{"formula": "YGaN₂", "sg": "R3m", "xc": "WC", "hole mass (harmonic mean over directions) [m_e]": 2.274}
{"formula": "ordered Cd₀.₅Zn₀.₅Se", "sg": "R3m", "case": "+4.5% biaxial strain in the (0001) plane", "xc": "SevenNet-l3i5 (machine-learned potential)", "remark": "without LO-TO splitting", "highest zone-center phonon [cm-1]": 193}